Computed values

Formula & Method & Greatest H-F bond lengthening [pm] \\
\hline
system (HF)(HBr)$_{3}$(H$_{2}$O) & B3LYP-D3(BJ) & 5.25 \\